Computed values

diamond cubic Si (Fd-3m), Au on Si's site next to N on Si's site, charge 0, spin 1, about C3v symmetry, nucleus: Si with 4 Si at 2.35 to 2.36 Å, 5.92 Å from the atom with the most spin, mean of 6 alike by r2SCAN on HSE06 geometries (remark: the ground state is unsure; the isotropic part lacks core polarization) → ²⁹Si isotropic hyperfine coupling constant -13.4 MHz, axial spin-dipolar term b of the ²⁹Si A-tensor (A∥ = a$_{iso}$ + 2b) -2.24 MHz
β-silicon nitride, Ti$_\text{Si}$–v$_\text{N}$, charge 0, spin 1/2, on the N site with 3 Si at a mean 1.73 Å, about Cs symmetry, nucleus: Si with 3 N at 1.75 Å, 2.77 Å from the atom with the most spin by PBEsol on HSE06 geometries (remark: the isotropic part lacks core polarization) → ²⁹Si isotropic hyperfine coupling constant -187 MHz, axial spin-dipolar term b of the ²⁹Si A-tensor (A∥ = a$_{iso}$ + 2b) -11.9 MHz
3C-SiC (F-43m), O on C's site next to a vacancy of Si, 3C polytype, charge 0, spin 1, about C3v symmetry, nucleus: Si with 4 C at 1.83 to 1.91 Å, 1.83 Å from the atom with the most spin, mean of 6 alike by HSE06 hybrid DFT (remark: the isotropic part lacks core polarization) → ²⁹Si isotropic hyperfine coupling constant 11.1 MHz, axial spin-dipolar term b of the ²⁹Si A-tensor (A∥ = a$_{iso}$ + 2b) -0.50 MHz